DFT results

- LaCoAl (space group Pbcm), rhodium dopant on a cobalt site (Rh_Co), 1 in every 8 substituted: r2SCAN unit cell dimension a 5.688 Å, unit-cell edge length b 7.736 Å, unit-cell parameter c 5.452 Å, ⟨dNN⟩ (dopant site, 11-fold coordination) 2.926 Å, ΔV_atom/V_atom 1.109 %
- Nb3In (space group P4/mmm), Sn substituting for In, 1 in 8: r2SCAN unit cell dimension a 3.443 Å, unit-cell parameter c 6.357 Å, ⟨dNN⟩ (dopant site, 14-fold coordination) 3.140 Å, ΔV_atom/V_atom -0.057 %